Simulation summary

zavaritskite (BiOF), (001) slab by r2SCAN -> ionisation energy 6.98 eV
Ba2Mg3O5 [Cmcm, orthorhombic] by r2SCAN -> formation enthalpy -2.84 eV per atom
CoNi2Zn2P2S2 [Amm2, orthorhombic] by r²SCAN+rVV10 (remark: the magnetic order is undecided) -> net spin moment 0.03 μB/atom
Cu5FeO4 [I-4m2, tetragonal] by HSE06 -> net spin moment 0.00 μB/atom
SrNi4ZnP3 [Cmcm, orthorhombic] by r2SCAN -> incompressibility 129 GPa
Y2NbS5 [Pnma], no spin by r²SCAN+rVV10 -> average volume per atom 19.5 Å³/atom
Cr2GaGe [P4/nmm] by r2SCAN -> formation enthalpy -0.01 eV per atom
Mo2SiO6 [P21, monoclinic] by r2SCAN -> density 5.06 g cm⁻³, formation energy with respect to competing phases 37 meV/atom, cohesive energy Ec 6.04 eV per atom, total density of states (TDOS) at EF 0.11 per eV per atom
Cu2TeS3 [P-1, triclinic], ISPIN = 1 by r²SCAN+rVV10 -> density 4.75 g cm⁻³, cohesive energy Ec 3.47 eV per atom
Ba2WPN5 [P21/m, monoclinic] by r2SCAN -> theoretical energy band gap 2.56 eV
cubic Laves phase TiCo2 by r²SCAN+DMFT at 600 K with a fixed double counting, paramagnetic -> DMFT-calculated electronic gap of the paramagnet 0.0 eV, DMFT quasiparticle mass enhancement m*/mb 1.36, DMFT electronic specific heat coefficient per formula unit 14.3 mJ/(mol K²), instantaneous local moment from dynamical mean-field theory 1.6 μB, long-time μ_loc (DMFT) 0.20 μB
SrTiTeO5 [P21/m, monoclinic] by r2SCAN -> net spin moment 0.00 μB/atom